First-principles data

substitutional carbon (C_O) with additional hydrogen near the a-HfO2/a-InGaZn4O7 heterointerface, z = 3.7 Å into amorphous InGaZn4O7, with z = 0 at interface 1 | r2SCAN (remark: one site in one model; one charge is only metastable; the passivant doesn't stay bonded at the defect; includes a wider rearrangement of the stack; an unsure charge correction; the same calculation in HSE06 missed its lab check) | transition level above valence band of amorphous InGaZn4O7 (+5/+4): 3.21 eV
nitrogen substituting for oxygen near the interface of amorphous Al2O3 on amorphous InGaZn4O7, distance to interface 1 = 5.2 Å, in a-Al2O3, Al coordination number 3 | HSE06 (remark: one site in one model; this method missed its lab check) | transition level above valence band of amorphous InGaZn4O7 (+1/-1): 2.08 eV | transition level below conduction band of amorphous InGaZn4O7 (+1/-1): 0.40 eV | transition level above valence band of amorphous Al2O3 (+1/-1): 2.22 eV | transition level below conduction band of amorphous Al2O3 (+1/-1): 3.21 eV